| crystal | symmetry | theory | remark | result | expt. |
|---|---|---|---|---|---|
| NaPF6 | Fm-3m | r²SCAN+rVV10 | - | density 2.46 g/cm³; energy above competing phases 20 meV/atom; cohesive energy 4.20 eV/atom | density 2.369 g/cm³ (298 K) |
| Ho3Fe5O12 garnet | - | r²SCAN+U | 4f levels left out | calculated least direct gap 2.31 eV | - |
| TaCoOs | P63/mmc | r²SCAN | - | net moment 0.00 μB/atom | - |
| Sr3CaSn4O12 | Pm | the study of doping limits (r²SCAN, against HSE06's band edges) | - | n-type doping limit below the conduction-band bottom -0.52 eV; p-type doping limit above the valence-band top 1.01 eV | - |